DFT results

Q: What does r²SCAN give for Sn2Ca6O [Fm-3m, #225]?
A: The mean Bader basin volume (Ca) is 16.0 Å³, the mean Bader basin volume (Sn) is 56.7 Å³ and the mean Bader basin volume (O) is 16.2 Å³.

Q: What does r²SCAN give for PdGeTeO6 [P-31c, #163]?
A: The gap slope with pressure is 0.3 meV/GPa, the calculated gap slope with log volume is -0.04 eV, the calculated least direct gap slope with log volume is -0.11 eV, the log moment slope with log volume is 0.01 and the hydrostatic bulk modulus is 140 GPa.

Q: What does r²SCAN give for Ni3CoSc2Si4 [P-4m2, #115]?
A: The volume is 13.6 Å³/atom.

Q: What does r²SCAN give for CuCo4Hf5 [P4/mmm, #123]?
A: The volume is 16.1 Å³/atom.

Q: What does r²SCAN give for Al2AgCr [P4/mmm, #123]?
A: The field gradient Vzz (Cr) is 3.71 ×10²¹ V/m², the field gradient's asymmetry (Cr) is 0.00, the quadrupole coupling size (Cr) is 13.5 MHz, the highest NQR line (Cr) is 6.73 MHz, the field gradient Vzz (Ag) is 0.96 ×10²¹ V/m² and the field gradient's asymmetry (Ag) is 0.00.

Q: What does r2SCAN+rVV10 give for MnRbAs [P4/nmm, #129]?
A: The mean Bader basin volume (Rb) is 28.6 Å³, the mean Bader basin volume (Mn) is 14.8 Å³ and the mean Bader basin volume (As) is 34.7 Å³.

Task: estimate the HSE06 result for NaBiMgBr6 [P-31c].
Answer: calculated band gap 4.22 eV

Task: estimate the r²SCAN result for Zn4MgCa [F-43m, #216].
Answer: states at the Fermi level per eV per atom of its element (Ca 3d) 0.57 and states at the Fermi level per eV per atom of its element (Zn 3d) 0.007

Q: What does r2SCAN+U give for CrNa2F4 [P2_1/c, #14]?
A: The formation energy is -2.87 eV/atom.

Q: What does r2SCAN+rVV10 give for Hg4Br [C2/m, #12]?
A: The unscreened plasma energy of free electrons is 4.09 eV, the least unscreened plasma energy over polarisations is 2.76 eV, the lowest plasmon is 7.48 eV, the interband onset is 0.57 eV, the sunlight absorbed by an opaque piece is 54 % and the daylight through a 10 nm film is 31 %.

In the lab, AuF3 (P6122) shows a formation enthalpy of -364 kJ/mol (298 K).
Task: estimate the r²SCAN result for gold(III) fluoride [R-3c, #167].
Answer: formation energy -1.04 eV/atom

Task: estimate the r²SCAN result for Sc4IrAl [F-43m].
Answer: mean Bader charge (Sc) 1.24 e, mean Bader charge (Ir) -3.08 e and mean Bader charge (Al) -1.75 e

When FeBaSi4O10 (gillespite I (tetragonal), P4/ncc) is measured, the bulk modulus is 62 GPa (single crystal, isothermal, static compression).
Q: What does r2SCAN+U give for gillespite II (FeBaSi4O10)?
A: The bulk modulus is 57 GPa.

Q: What does r2SCAN shifted to the HSE06 gap give for InK4O3 [P-1, #2]?
A: The refractive index at long wavelengths is 1.83, the electronic permittivity is 3.34, the refractive index at 589 nm is 1.94, the birefringence at long wavelengths is 0.102, the birefringence at 589 nm is 0.187 and the onset of direct absorption at 1 per μm is 2.73 eV.

Task: estimate the r²SCAN result for Ca2SnO4 [Pccn].
Answer: electrons per atom (filled shells, Sn 5s) 0.6, band centre from the valence band top (filled shells, Sn 5s) -6.29 eV, electrons per atom (filled shells, Sn 5p) 0.9, band centre from the valence band top (filled shells, Sn 5p) -3.36 eV, electrons per atom (filled shells, O 2p) 5.2 and band centre from the valence band top (filled shells, O 2p) -1.45 eV

Task: estimate the r²SCAN result for Ni2La4C5 [Pmm2, #25].
Answer: electrons per atom (filled shells, La 5d) 2.0, band centre from the Fermi level (filled shells, La 5d) -2.71 eV, electrons per atom (filled shells, La 4f) 0.2, band centre from the Fermi level (filled shells, La 4f) -2.09 eV, electrons per atom (filled shells, Ni 3d) 8.7 and band centre from the Fermi level (filled shells, Ni 3d) -2.28 eV